| Compound | Symmetry | Method | Remark | Mixing enthalpy with respect to P4/mmm Ti₃Cu and P4/mmm Ti₃Ni [meV per atom] |
|---|---|---|---|---|
| tetragonal CuNi₃Ti₁₂ | No. 139 | SG4 | doubtful: it includes the strain energy of another functional's geometry | 7.661 |